Compound; Symmetry; Functional; Remark; Result
Ti5Ir3; No. 123; MACE-MPA-0 (machine-learned potential); -; "Voigt–Reuss–Hill shear modulus 72.05 GPa; modulus of elasticity (Hill average) 194.3 GPa; elastic stiffness c11 291.5 GPa; elastic stiffness c12 181.4 GPa; elastic stiffness c13 174.8 GPa; elastic stiffness c33 280.4 GPa"
ScBiO4; No. 13; MACE-MPA-0 (machine-learned potential); -; "Voigt–Reuss–Hill shear modulus 61.00 GPa; modulus of elasticity (Hill average) 159.4 GPa; maximum phonon frequency at Γ (simulation cell) 594.2 cm-1; Poisson's ratio (Hill) 0.306; speed of sound (longitudinal, polycrystalline) 5.742 km/s; transverse acoustic velocity v_T in polycrystalline form 3.033 km/s"
PdNiIn2; No. 225; PET-OMAD-S (machine-learned potential); -; "Voigt–Reuss–Hill shear modulus 32.79 GPa; modulus of elasticity (Hill average) 90.59 GPa; elastic stiffness c11 148.7 GPa; elastic stiffness c12 116.8 GPa; elastic stiffness c44 52.86 GPa; Poisson's ratio (Hill) 0.382"
LaAlSeS; No. 6; PET-OMAD-S (machine-learned potential); -; "Voigt–Reuss–Hill shear modulus 30.45 GPa; modulus of elasticity (Hill average) 78.22 GPa; Poisson's ratio (Hill) 0.284; speed of sound (longitudinal, polycrystalline) 4.512 km/s; transverse acoustic velocity v_T in polycrystalline form 2.477 km/s; Debye temperature from elastic wave velocities 288.4 K"
Ta2NbCN2; Cm; PET-MAD-S 1.6 (machine-learned potential); -; "Voigt–Reuss–Hill shear modulus 201.8 GPa; modulus of elasticity (Hill average) 484.1 GPa; Poisson's ratio (Hill) 0.199; speed of sound (longitudinal, polycrystalline) 6.581 km/s; transverse acoustic velocity v_T in polycrystalline form 4.034 km/s; Debye temperature from elastic wave velocities 595.4 K"
Zn3InAlS6; No. 146; PET-OMat-S (machine-learned potential); -; "Voigt–Reuss–Hill shear modulus 25.06 GPa; modulus of elasticity (Hill average) 62.93 GPa; elastic stiffness c11 73.89 GPa; elastic stiffness c12 28.90 GPa; elastic stiffness c13 20.50 GPa; elastic stiffness c33 99.95 GPa"
SrPtCuZn; No. 160; PET-OMAD-S (machine-learned potential); -; "Voigt–Reuss–Hill shear modulus 26.63 GPa; modulus of elasticity (Hill average) 70.04 GPa; elastic stiffness c11 147.6 GPa; elastic stiffness c12 73.52 GPa; elastic stiffness c13 19.54 GPa; elastic stiffness c33 87.70 GPa"
Ag2GeSe2Te; No. 36; PET-OMat-S (machine-learned potential); -; "Voigt–Reuss–Hill shear modulus 12.59 GPa; modulus of elasticity (Hill average) 34.34 GPa; Poisson's ratio (Hill) 0.364; speed of sound (longitudinal, polycrystalline) 3.247 km/s; transverse acoustic velocity v_T in polycrystalline form 1.502 km/s; Debye temperature from elastic wave velocities 165.0 K"
K2CaTa2O7; No. 139; DFT-PBEsol; -; "Voigt–Reuss–Hill shear modulus 60.41 GPa; modulus of elasticity (Hill average) 152.4 GPa; elastic stiffness c11 308.5 GPa; elastic stiffness c12 50.81 GPa; elastic stiffness c13 42.83 GPa"
ZnZrO3; No. 148; rigid-ion Morse (force field); -; "Voigt–Reuss–Hill shear modulus 48.03 GPa; modulus of elasticity (Hill average) 130.1 GPa; elastic stiffness c11 283.7 GPa; elastic stiffness c12 117.8 GPa; elastic stiffness c13 84.35 GPa; elastic stiffness c33 214.7 GPa"
Ca2CdWO6; No. 146; PET-OMat-S (machine-learned potential); -; "Voigt–Reuss–Hill shear modulus 40.41 GPa; modulus of elasticity (Hill average) 107.6 GPa; elastic stiffness c11 195.6 GPa; elastic stiffness c12 103.6 GPa; elastic stiffness c13 66.63 GPa; elastic stiffness c33 129.2 GPa"
HfAl5; Cmmm; PET-OMat-S (machine-learned potential); doubtful: the cell is unstable against strain in DFT; "Voigt–Reuss–Hill shear modulus 41.91 GPa; modulus of elasticity (Hill average) 109.5 GPa; Poisson's ratio (Hill) 0.307; speed of sound (longitudinal, polycrystalline) 5.428 km/s; transverse acoustic velocity v_T in polycrystalline form 2.865 km/s; Debye temperature from elastic wave velocities 370.9 K"
YAgTiS4; No. 74; DFT-PBEsol; -; "Voigt–Reuss–Hill shear modulus 24.82 GPa; modulus of elasticity (Hill average) 66.95 GPa; Poisson's ratio (Hill) 0.349; speed of sound (longitudinal, polycrystalline) 5.062 km/s; transverse acoustic velocity v_T in polycrystalline form 2.440 km/s; Debye temperature from elastic wave velocities 295.0 K"
Co2HfSi2; No. 139; PET-OMAD-S (machine-learned potential); -; "Voigt–Reuss–Hill shear modulus 103.6 GPa; modulus of elasticity (Hill average) 262.7 GPa; elastic stiffness c11 291.5 GPa; elastic stiffness c12 138.7 GPa; elastic stiffness c13 129.3 GPa; elastic stiffness c33 323.5 GPa"
TaW5Ti2; No. 139; PET-OMat-S (machine-learned potential); -; "Voigt–Reuss–Hill shear modulus 48.58 GPa; modulus of elasticity (Hill average) 135.8 GPa; elastic stiffness c11 295.1 GPa; elastic stiffness c12 183.5 GPa; elastic stiffness c13 184.6 GPa; elastic stiffness c33 307.3 GPa"
Pt2Co3; No. 166; MACE-MPA-0 (machine-learned potential); -; "Voigt–Reuss–Hill shear modulus 106.6 GPa; modulus of elasticity (Hill average) 276.4 GPa; elastic stiffness c11 412.6 GPa; elastic stiffness c12 169.8 GPa; elastic stiffness c13 127.8 GPa; elastic stiffness c33 369.4 GPa"
CsInSe2; No. 119; MACE-MPA-0 (machine-learned potential); -; "Voigt–Reuss–Hill shear modulus 11.31 GPa; modulus of elasticity (Hill average) 29.25 GPa; elastic stiffness c11 47.63 GPa; elastic stiffness c12 8.01 GPa; elastic stiffness c13 15.55 GPa; elastic stiffness c33 38.98 GPa"
Ba4Zn2SbAsBi2; No. 8; DFT-PBEsol; -; "Voigt–Reuss–Hill shear modulus 15.90 GPa; modulus of elasticity (Hill average) 40.20 GPa; Poisson's ratio (Hill) 0.264; speed of sound (longitudinal, polycrystalline) 2.859 km/s; transverse acoustic velocity v_T in polycrystalline form 1.619 km/s; Debye temperature from elastic wave velocities 163.2 K"
In2Al3N4Sb; No. 160; SevenNet-l3i5 (machine-learned potential); doubtful: it relaxed to a cell whose proportions differ from the given one's by over 8%; "Voigt–Reuss–Hill shear modulus 37.43 GPa; modulus of elasticity (Hill average) 99.35 GPa; elastic stiffness c11 156.6 GPa; elastic stiffness c12 66.60 GPa; elastic stiffness c13 57.52 GPa; elastic stiffness c33 187.7 GPa"
K2PbSnSb2; P3m1; DFT (LDA); -; "Voigt–Reuss–Hill shear modulus 14.93 GPa; modulus of elasticity (Hill average) 37.32 GPa; elastic stiffness c11 50.24 GPa; elastic stiffness c12 17.43 GPa; elastic stiffness c13 15.73 GPa"
BeMgSn2Sb4; I-42m; rVV10; -; "Voigt–Reuss–Hill shear modulus 20.36 GPa; modulus of elasticity (Hill average) 52.42 GPa; elastic stiffness c11 62.43 GPa; elastic stiffness c12 31.27 GPa; elastic stiffness c13 32.22 GPa; elastic stiffness c33 54.52 GPa"
Pb4At5I3; Cm; rVV10; -; "Voigt–Reuss–Hill shear modulus 7.11 GPa; modulus of elasticity (Hill average) 18.72 GPa; maximum phonon frequency at Γ (simulation cell) 112.5 cm-1; alloy formation enthalpy from the P63mc parent compounds PbAt2 and PbI2 0.630 meV per atom; Poisson's ratio (Hill) 0.317; reciprocal of the direction-averaged inverse hole effective mass 0.476 m0"
YZn2GaAl; No. 44; MACE-MPA-0 (machine-learned potential); -; "Voigt–Reuss–Hill shear modulus 47.31 GPa; modulus of elasticity (Hill average) 118.6 GPa; Poisson's ratio (Hill) 0.254; speed of sound (longitudinal, polycrystalline) 5.025 km/s; transverse acoustic velocity v_T in polycrystalline form 2.887 km/s; Debye temperature from elastic wave velocities 360.9 K"
AgHg2GaS4; No. 121; PET-OMAD-S (machine-learned potential); -; "Voigt–Reuss–Hill shear modulus 17.68 GPa; modulus of elasticity (Hill average) 48.49 GPa; elastic stiffness c11 77.73 GPa; elastic stiffness c12 58.01 GPa; elastic stiffness c13 55.29 GPa; elastic stiffness c33 74.38 GPa"
WSi3C4; No. 38; MACE-MPA-0 (machine-learned potential); -; "Voigt–Reuss–Hill shear modulus 99.61 GPa; modulus of elasticity (Hill average) 255.8 GPa; Poisson's ratio (Hill) 0.284; speed of sound (longitudinal, polycrystalline) 7.517 km/s; transverse acoustic velocity v_T in polycrystalline form 4.130 km/s; Debye temperature from elastic wave velocities 612.0 K"
CaRu2SiGe; I4mm; SevenNet-l3i5 (machine-learned potential); -; "Voigt–Reuss–Hill shear modulus 45.06 GPa; modulus of elasticity (Hill average) 119.8 GPa; elastic stiffness c11 196.2 GPa; elastic stiffness c12 84.32 GPa; elastic stiffness c13 82.61 GPa; elastic stiffness c33 161.5 GPa"
YFe2Ga2C; No. 123; MACE-MPA-0 (machine-learned potential); -; "Voigt–Reuss–Hill shear modulus 79.51 GPa; modulus of elasticity (Hill average) 199.7 GPa; elastic stiffness c11 282.9 GPa; elastic stiffness c12 86.25 GPa; elastic stiffness c13 78.61 GPa; elastic stiffness c33 193.9 GPa"
ZnSbSe2S; No. 2; rVV10; -; "Voigt–Reuss–Hill shear modulus 10.66 GPa; modulus of elasticity (Hill average) 28.75 GPa; Poisson's ratio (Hill) 0.349"
ordered GaP0.6As0.4; No. 44; PET-OMAD-S (machine-learned potential); -; "Voigt–Reuss–Hill shear modulus 41.68 GPa; modulus of elasticity (Hill average) 104.8 GPa; Poisson's ratio (Hill) 0.257; calculated Vickers hardness (empirical relation) 6.294 GPa; speed of sound (longitudinal, polycrystalline) 5.230 km/s; transverse acoustic velocity v_T in polycrystalline form 2.992 km/s"
Ta3NbV4Al4; Pmm2; SevenNet-0 (machine-learned potential); doubtful: it relaxed to a cell whose proportions differ from the given one's by over 8%; "Voigt–Reuss–Hill shear modulus 49.27 GPa; modulus of elasticity (Hill average) 133.7 GPa; maximum phonon frequency at Γ (simulation cell) 391.3 cm-1; alloy formation enthalpy from the Imma parent compounds TaVAl and NbVAl 0.388 meV per atom; Poisson's ratio (Hill) 0.357; speed of sound (longitudinal, polycrystalline) 5.141 km/s"
KNa2Au3C6; No. 12; PET-OMAD-S (machine-learned potential); -; "Voigt–Reuss–Hill shear modulus 21.53 GPa; modulus of elasticity (Hill average) 55.65 GPa; maximum phonon frequency at Γ (simulation cell) 1980 cm-1; alloy formation enthalpy from the P4/mmm parent compounds NaAuC2 and KAuC2 13.87 meV per atom; Poisson's ratio (Hill) 0.292; speed of sound (longitudinal, polycrystalline) 3.751 km/s"
MgHg2S3; No. 9; PET-OMat-S (machine-learned potential); -; "Voigt–Reuss–Hill shear modulus 17.60 GPa; modulus of elasticity (Hill average) 47.34 GPa; Poisson's ratio (Hill) 0.345; speed of sound (longitudinal, polycrystalline) 3.630 km/s; transverse acoustic velocity v_T in polycrystalline form 1.765 km/s; Debye temperature from elastic wave velocities 200.4 K"